First-principles data

When the reaction MoCp(CO)* → Mo(Cp)* + CO* on Mo(321) is calculated with RPBE//rev-vdW-DF2 (remark: this method puts whole depositions too far uphill), the reaction energy at infinite separation of the adsorbed species is 0.91 eV. We ran RPBE//rev-vdW-DF2 on SiFI_ad → SiI_ad + F_ad on δ-Ni2Si (100) (Ni-terminated, axes b < a < c) (remark: not checked against measurements; an adsorbate has partly split; a bond is so stretched that an adsorbate may be little more than its pieces) and found that its reaction energy at infinite separation of the adsorbed species is 0.86 eV. We ran optB88-vdW//r²SCAN+rVV10 on the reaction O-H* + benzaldehyde → O-(benzaldehyde·H)* on amorphous SiO2 surface bearing 4.1 OH groups per nm² (A = 1.45 nm² per cell) (remark: not checked against measurements; one patch of a glass that a learned potential made; the slab has a lower form) and found that its reaction energy with the products still adsorbed and the surface annealed, referenced to the separated reactants is -1.01 eV. When CHC(CH)O* + O* → CHC(C)O* + OH* on Ru(10-15) is calculated with rev-vdW-DF2 (remark: not checked against measurements), the reaction energy at infinite separation of the adsorbed species is 0.11 eV. When CH2CHCHCO* + O* → CHCHCHCO* + OH* on Rh(211) is calculated with r²SCAN+rVV10//rev-vdW-DF2 (remark: not checked against measurements; the slab's lower magnetic state isn't used), the reaction energy at infinite separation of the adsorbed species is -0.33 eV. When the H-transfer step from adsorbed SiHF2 to the Ir(111) surface, SiHF2* → SiF2* + H* is calculated with RPBE//rev-vdW-DF2 (remark: not checked against measurements), the reaction energy at infinite separation of the adsorbed species is -0.93 eV. When the reaction Mo(NtBu)2(NMe2)2 → Mo(NtBu)2(NMe2)* + NMe2* (Mo(NtBu)2(NMe2)2 = bis(tert-butylimido)bis(dimethylamido)molybdenum) on bare Cu(111) (1.48 nm² cell) is calculated with optB88-vdW//r²SCAN+rVV10 (remark: not checked against measurements), the reaction energy with the products still adsorbed and the surface annealed, referenced to the separated reactants is -1.75 eV. When the AlH2(CH3)* fragmentation step giving AlH2* + CH3* on a CoAl(110) slab with an Al/Co mixed termination is calculated with RPBE//rev-vdW-DF2 (remark: this method puts whole depositions too far uphill), the reaction energy at infinite separation of the adsorbed species is 0.87 eV. When the reaction Al(N(CH3)2)2(Cp)* → Al(N(CH3)2)(Cp)* + N(CH3)2* on Al-terminated Al3Ta(110) is calculated with RPBE//rev-vdW-DF2 (remark: this method puts whole depositions too far uphill), the reaction energy at infinite separation of the adsorbed species is -0.38 eV. We ran r²SCAN+rVV10//rev-vdW-DF2 on the conversion of adsorbed Ir(C2H5)(CO)3 and adsorbed hydrogen into adsorbed Ir(CO)3 and adsorbed C2H6 on Al/Ir-terminated IrAl(110) (remark: this method puts whole depositions too far uphill) and found that its reaction energy at infinite separation of the adsorbed species is 0.11 eV. We ran optB88-vdW//rev-vdW-DF2 on the SiF* + H* -> HF* + Si* step on the W(110) slab (remark: not checked against measurements) and found that its reaction energy at infinite separation of the adsorbed species is 1.94 eV. We ran RPBE//rev-vdW-DF2 on dissociation of adsorbed CH2C into CHC* and H* on Al-terminated RuAl(100) (remark: not checked against measurements) and found that its reaction energy at infinite separation of the adsorbed species is 0.11 eV. We ran r²SCAN+rVV10 on the reaction N-H* + MoCl5 → N-MoCl4* + HCl on AlN(0001) with 3/4 ML NH2 and 1/4 ML NH3 on the top-layer Al atoms (A = 1.00 nm² per cell) (remark: not checked against measurements; other bonds change too; the polar slab has an unscreened field) and found that its final-state energy with products adsorbed, relative to reactants at infinite separation is -2.22 eV, its overall reaction energy, separated reactants to separated products is -1.78 eV and its reaction energy for desorption of the gaseous product is 0.43 eV. When the reaction CH3CCH* → CH3CC* + H* on Al-terminated Al3Ti(110) is calculated with rev-vdW-DF2 (remark: not checked against measurements), the reaction energy at infinite separation of the adsorbed species is 0.55 eV. When *CH3NH2 → *CH3 + *NH2 on the Si-terminated (111) facet of NiSi2 is calculated with RPBE//rev-vdW-DF2 (remark: not checked against measurements), the reaction energy at infinite separation of the adsorbed species is -1.01 eV. When the reaction Mo((CH3)3CN)2(N(CH3)2)(NH3)* → Mo((CH3)3CN)2(NH3)* + N(CH3)2* on Mo/N-terminated β-Mo2N(001) is calculated with RPBE//rev-vdW-DF2 (remark: this method puts whole depositions too far uphill; the program warned about an electronic state), the reaction energy at infinite separation of the adsorbed species is -0.48 eV. When the reaction Si-C + HF → Si-F + H-C of one molecule with one Si-C bond in SiCO glass without hydrogen (carbon content 9 at.%, represented by Si42C10O64) (r(Si–C) = 2.05 Å, one bond selected for low ETS, attacked Si CN = 2 (O) + 2 (C), leaving C CN = 4 (Si), θ(Si–C–Si) = 100°/101°/113° to this bond) is calculated with rev-vdW-DF2 on r²SCAN+rVV10 geometries (remark: the same calculation in r2SCAN+rVV10 missed its lab check on reaction energies; the glass is a bond-switching model), the ΔEr with respect to the isolated gas molecule and the empty glass host (exothermic if < 0) is -1.17 eV. We ran rev-vdW-DF2//r²SCAN+rVV10 on the reaction P (adatom) + Si (top layer) → P (top layer) + Si (adatom) (an adatom's exchange into the top layer) on clean Si(001)-(2×1) under +1.5% biaxial strain (A = 2.44 nm² per surface cell) (remark: not checked against measurements; a bare dimer is flat rather than buckled in some state; on this stretched face a flat dimer may be lower) and found that its reaction energy, E(products) − E(reactants) is 0.56 eV and its ΔE to the best-site product found is 0.07 eV. When the reaction TiNCl3* → TiCl3* + N* on N/Ti-terminated TiN(100) is calculated with RPBE//rev-vdW-DF2 (remark: this method puts whole depositions too far uphill), the reaction energy at infinite separation of the adsorbed species is 2.46 eV. When the reaction N2* → 2 N* on Si-terminated tetragonal MoSi2(112) precovered with 16.9 Si per nm² (1.24 nm² cell) is calculated with rev-vdW-DF2 (remark: not checked against measurements; the surface itself rearranges; the layer rearranges into a lower form than its reference; the layer has a lower arrangement that the search missed), the reaction energy at infinite separation of the adsorbed species is -1.36 eV. We ran r²SCAN+rVV10 on the reaction Al-N + H2O → Al-OH + H-N of one molecule with one Al-N bond in amorphous-phase Al3O3N (local environment of one typical 1.82 Å bond: 2 O and 2 N around the attacked Al, 4 Al around the leaving N, whose remaining bonds make 106°, 115° and 127° with that bond) (remark: this method missed its lab check on reaction energies; a learned potential made the glass; other bonds change too; the search is unsure in glasses with a metal; the attacked bond doesn't fully break) and found that its ΔEr with respect to the isolated gas molecule and the empty glass host (exothermic if < 0) is 0.00 eV. We ran RPBE//r²SCAN+rVV10 on the etch step *AuBr + *Br → AuBr2(g) (the Au is an adatom, and takes Br from the terrace) on Au(111) with a terrace Br density of 0.9 per nm² (surface area of 1.16 nm² per cell) (remark: not checked against measurements) and found that its reaction energy excluding product desorption is -0.59 eV. When the reaction H2Se(g) → SeH* + H* (dissociative adsorption) at the two atoms of one dimer (bare Si and bare Si) on clean Si(001)-2×1 (2.36 nm² cell) is calculated with rev-vdW-DF2//r²SCAN+rVV10 (remark: not checked against measurements), the energy of reaction, from isolated reactants to product is -2.51 eV. We ran optB88-vdW//r²SCAN+rVV10 on the reaction OH* + HCOOH → O2CH* + H2O on amorphous Al2O3 surface bearing 7.2 OH groups per nm² (A = 1.11 nm² per cell) (remark: not checked against measurements; one patch of a glass that a learned potential made; other bonds change too; the slab has a lower form) and found that its overall reaction energy, separated reactants to separated products is -0.09 eV and its reaction energy for desorption of the gaseous product is 1.13 eV.